AgCu₅Pt₄(101) slab (#123), 5.4 Å thick film by optPBE-vdW → D(E) averaged from about 0.2 eV below to about 0.2 eV above E_F 0.859 states/eV per atom
Ti2NiAl (I4/mmm), (100) surface, 4.1 Å film by r2SCAN → D(E) averaged from about 0.2 eV below to about 0.2 eV above E_F 1.041 states/eV per atom
Cr₅W₄(110) slab (#139), 12.6 Å thick film by PBEsol → D(E) averaged from about 0.2 eV below to about 0.2 eV above E_F 0.789 states/eV per atom
Pd₂TiZn₃(110) slab (#99), 4.5 Å thick film by r2SCAN → D(E) averaged from about 0.2 eV below to about 0.2 eV above E_F 0.502 states/eV per atom, maximum site-projected spin moment 0.791 Bohr magnetons
BaSrGe3 (Cmcm), (001) surface, 8.4 Å film by rev-vdW-DF2 → D(E) averaged from about 0.2 eV below to about 0.2 eV above E_F 0.438 states/eV per atom
Zr10Ga6N (P-31m), (10-11) surface, 8.7 Å film by BEEF-vdW → D(E) averaged from about 0.2 eV below to about 0.2 eV above E_F 0.990 states/eV per atom
LaNb₂O₆(110) slab (#12), 3.7 Å thick film by HSE06 → D(E) averaged from about 0.2 eV below to about 0.2 eV above E_F 0.318 states/eV per atom
RuRh2 (I4/mmm), (001) surface, 5.7 Å film by PBEsol → D(E) averaged from about 0.2 eV below to about 0.2 eV above E_F 1.303 states/eV per atom
FeIr2Pt (I-4m2), (100) surface, 7.6 Å film by r2SCAN → D(E) averaged from about 0.2 eV below to about 0.2 eV above E_F 0.826 states/eV per atom, spin polarisation near the Fermi level -9.02 %, maximum site-projected spin moment 3.304 Bohr magnetons
Ba₂CaSr (#216) by r2SCAN-L → D(E) averaged from about 0.2 eV below to about 0.2 eV above E_F 1.485 states/eV per atom
CuNiV₂(110) slab (#123), 8.8 Å thick film by PBEsol → D(E) averaged from about 0.2 eV below to about 0.2 eV above E_F 1.106 states/eV per atom
fluorite-type Al₂Pt(311) slab (#225), 10.7 Å thick film by r2SCAN+SOC (remark: doubtful) → D(E) averaged from about 0.2 eV below to about 0.2 eV above E_F 0.467 states/eV per atom
Hf3Ge2 (P4/mbm), (101) surface, 4.9 Å film by PBEsol → D(E) averaged from about 0.2 eV below to about 0.2 eV above E_F 0.853 states/eV per atom
Pt₂Sn₅, (101̄1)-oriented slab, thickness ≈ 8 Å, Pb substituted for the outermost Sn by SG4 → D(E) averaged from about 0.2 eV below to about 0.2 eV above E_F 0.405 states/eV per atom
BaCaZn2Sn2 (P-3m1), (11-20) surface, 9.3 Å film by optPBE-vdW → D(E) averaged from about 0.2 eV below to about 0.2 eV above E_F 0.186 states/eV per atom
CoP₂SrV(100) slab (#119), 7.6 Å thick film by r2SCAN → D(E) averaged from about 0.2 eV below to about 0.2 eV above E_F 0.535 states/eV per atom, spin polarisation near the Fermi level 2.32 %, maximum site-projected spin moment 1.600 Bohr magnetons
Al₂GaMn(100) slab (#139), 7.5 Å thick film by PBEsol → D(E) averaged from about 0.2 eV below to about 0.2 eV above E_F 0.541 states/eV per atom, spin polarisation near the Fermi level -3.87 %, maximum site-projected spin moment 2.536 Bohr magnetons
Ir₂Y₅(001) slab (#15), 10.6 Å thick film by v2-sregTM → D(E) averaged from about 0.2 eV below to about 0.2 eV above E_F 1.040 states/eV per atom
CoNiSi₂Ti₂(010) slab (#26), 6.9 Å thick film by HISS → D(E) averaged from about 0.2 eV below to about 0.2 eV above E_F 0.377 states/eV per atom
CaHf₂N₄Sc(110) slab (#74), 11.4 Å thick film by HISS → D(E) averaged from about 0.2 eV below to about 0.2 eV above E_F 0.100 states/eV per atom
PtRh (#141) by WC → D(E) averaged from about 0.2 eV below to about 0.2 eV above E_F 1.726 states/eV per atom, mean Fermi velocity ⟨v_F⟩ 3.765 10⁵ m/s
MgTlY, (101̄0)-oriented slab, thickness ≈ 13 Å, In substituted for the outermost Tl by PBEsol → D(E) averaged from about 0.2 eV below to about 0.2 eV above E_F 0.683 states/eV per atom
Zn₃Zr₂(100) slab (#43), 9.3 Å thick film by PBEsol → D(E) averaged from about 0.2 eV below to about 0.2 eV above E_F 1.244 states/eV per atom
MgAlB4 (P6/mmm) by PBEsol → D(E) averaged from about 0.2 eV below to about 0.2 eV above E_F 0.116 states/eV per atom
Sc₂SeSi (#63) by r2SCAN+SOC → D(E) averaged from about 0.2 eV below to about 0.2 eV above E_F 0.448 states/eV per atom
Fe₃In(0001) slab (#194), 8.4 Å thick film by r2SCAN → D(E) averaged from about 0.2 eV below to about 0.2 eV above E_F 0.692 states/eV per atom, spin polarisation near the Fermi level -58.31 %, maximum site-projected spin moment 2.980 Bohr magnetons
C₂TaV(100) slab (#12), 12.9 Å thick film by r2SCAN+SOC → D(E) averaged from about 0.2 eV below to about 0.2 eV above E_F 0.416 states/eV per atom
Ti4WGe3 (I4/mcm), (101) surface, 9.0 Å film by r2SCAN → D(E) averaged from about 0.2 eV below to about 0.2 eV above E_F 0.866 states/eV per atom
FePt₂ (#139) by HSE12s → D(E) averaged from about 0.2 eV below to about 0.2 eV above E_F 0.427 states/eV per atom, spin polarisation near the Fermi level -40.70 %, maximum site-projected spin moment 3.719 Bohr magnetons
Ta2Rh3 (Fdd2), (100) surface, 9.4 Å film by r2SCAN+SOC → D(E) averaged from about 0.2 eV below to about 0.2 eV above E_F 0.848 states/eV per atom
Ir₈W(001) slab (#139), 5.8 Å thick film by LDA → D(E) averaged from about 0.2 eV below to about 0.2 eV above E_F 1.290 states/eV per atom
Ag₂Br₆Rh (#162) by mBEEF → D(E) averaged from about 0.2 eV below to about 0.2 eV above E_F 0.995 states/eV per atom